First-principles data

1. amorphous InGaZnO₄ with a low mass density of 4.75 g cm⁻³, O atom (neighbours Zn at 1.90 Å (which has 4 O), In at 2.07 Å (4 O), In at 2.15 Å (5 O); 2.91 Å from the defect) at an O vacancy holding two H (charge 0; as two H on metals; the missing O was bonded to 2 In and 1 Ga; nearest metals Ga at 1.9 Å, In at 2.3 Å, In at 2.3 Å, In at 3.5 Å and Zn at 4.0 Å): HSE06 ΔSCF on r2SCAN geometries (remark: not checked against measurements; a learned potential made the glass) ΔEB(O 1s) with respect to the pristine-film O average -0.28 eV